Calculated properties

Calculations on a (110)-oriented surface of InNiGe [F4̄3m, No. 216] (t_film = 4.2 Å) with GGA-PBEsol yield a calculated energy band gap of 0.0 eV.

Calculations on the Ta_Nb defect (next to 4 Ge, 4 Nb, 4 Ni and 1 Si) in Nb₂Ni₂GeSi [P4mm, No. 99] (1-in-8 replacement) with r2SCAN+SOC yield a DOS near EF (about ±0.4 eV) of 0.671 states/eV per atom.